rVV10 run on PbCa2Br6 [C2/m], freestanding sheet, thickness of 2 layers finished: cleavage energy = 0.22 J/m2